{"formula": "NH4In(C2O4)2·2H2O", "sg": "P6_222", "xc": "r2SCAN+rVV10 and r2SCAN", "largest shear thickness coupling k2 [%]": 0.1, "largest clamped film e31f [C/m²]": 0.04, "largest harvesting figure [GPa]": 0.04}
{"formula": "Ba3Sc2H2O5", "sg": "I4/mmm", "case": "at 600 K", "xc": "r²SCAN", "frequency below which heat is carried (50%) [cm-1]": 48, "frequency below which heat is carried (90%) [cm-1]": 306}